Simulation summary

hexagonal Zr$_{3}$Rh$_{2}$AuAl$_{3}$ intermetallic (P$\bar{6}$2m), (10$\bar{1}$0) face, 18.8 Å slab by WC → density of electronic states g(E) within roughly 0.2 eV on either side of the Fermi level 0.569 states/eV per atom
cubic HfSeTe(001) slab (F$\bar{4}$3m), 10.9 Å slab by HSE → computed band gap E$_{g}$ 0.60 eV
monoclinic La$_{8}$P$_{8}$Se$_{7}$S (Pm) by r²SCAN → ΔE$_{mix}$ vs. Pnma LaPS and Pnma LaPSe 5.885 meV/atom
trigonal magnesium nickel oxide (Mg$_{2}$NiO$_{3}$) (P$\bar{3}$m1), (11$\bar{2}$0) face, 6.0 Å slab by r2SCAN+rVV10 → surface energy 2.53 J/m²